[HSE] Cu2Cd0.875Zn0.125GeS4 [Pmn21], randomly substituted solid solution: calculated band gap = 1.69 eV
[r²SCAN] gamma-tellurium dioxide, neutral vacant oxygen site, Wyckoff position 4a at (0.17, 0.25, 0.22), O-rich limit: E_form = 2.62 eV
[HSE] SrRh2F11 [I4/mcm], (101) facet, terminated by F over F and F, from the bulk band edges: ionization energy = 8.76 eV
[HSE] CaAgPO4 [Cmcm], (010) facet, terminated by half a layer of O over Ag, from the bulk band edges: EA = 3.62 eV
[r²SCAN] ZrAg2 [I4/mmm], neutral vacant zirconium site, under zirconium-rich conditions (remark: Another defect let the crystal relax to a form that is 6 meV per atom lower, so the crystal may be unstable, though in a metal so small a gain may come from the sampling of k-points): E_form = 1.41 eV
[r²SCAN with HSE06 band edges] Sr2NdTaO6 [P21/c], Sr vacancy, in the growth that favours it most: formation energy in the +1 charge state with the Fermi level at the valence band maximum = 2.42 eV, formation energy in the -1 charge state with the Fermi level at the valence band maximum = 4.72 eV, formation energy in the -2 charge state with the Fermi level at the valence band maximum = 6.00 eV
[r²SCAN] calcium diphosphate [P21/c], neutral vacant calcium site, in the calcium-rich limit, 4e position at fractional coordinates 0.35, 0.11, 0.59: E_form = 11.36 eV
[r²SCAN] BaVO2(PO4) [P21/c], (001) facet, terminated by O over BaV, from the bulk band edges: EA = 4.59 eV
[r²SCAN] perovskite SrBiO3, (010) facet, terminated by O over O and SrO: surface energy = 0.75 J/m^2
[r²SCAN+rVV10] C16H12MnN2O4 [P-1], (112) facet, terminated by H (out of CH) over O (out of OH2), N, half a layer of C, H, 2 H (out of OH2), C (out of CH) and C, from the bulk band edges: EA = 3.82 eV
[r²SCAN] Zr3P [P42/n], (001) facet, terminated by Zr (out of ZrP) over P (out of ZrP), Zr, Zr, Zr, Zr, ZrP, ZrP and Zr: isotropic surface stress f (tensile positive) = 1.6 N/m
[r²SCAN with HSE06 band edges] stannite Cu2ZnSiS4 [I-42m], Al on Zn's site, in the growth that favours it most: ΔH_f (E_F = E_VBM + E_g/2) = 0.94 eV